DFT results

Calculations on a (100) film of Sc5SiSe4 (about 9 Å thick ({310} on the underlying cubic axes)) with HSE12s yield a calculated energy gap of 0.0 eV. With r2SCANh, we obtain for cubic BAs in F-43m a calculated energy gap of 1.9 eV. In experiments on BAs (F-43m), the band gap is 1.82 eV (zincblende). Calculations on NiAuSn$_4$ in P2$_1$/c with HSE06 yield a calculated energy gap of 0.0 eV. With HSE12s, we obtain for the (100) surface of Sr2HfTe4 in Pbam (8.2 Å film) a calculated energy gap of 1.6 eV. Calculations on HfZrMoIr(110) in F-43m (9.2 Å film) with TASK yield a calculated energy gap of 0.0 eV. With WC, we obtain for Ta$_4$Re$_2$MoIr in Pmmm a calculated energy gap of 0.0 eV. With SCAN+rVV10, we obtain for the (100) surface of LaRu2Si2N in I4/mmm (8.1 Å film) a calculated energy gap of 0.0 eV. With HSE06, we obtain for a thin (100)-oriented layer of PdAu$_4$Ag$_3$ (about 10 Å thick ({110} on the underlying tetragonal axes), with Li for the outermost Ag) a calculated energy gap of 0.0 eV.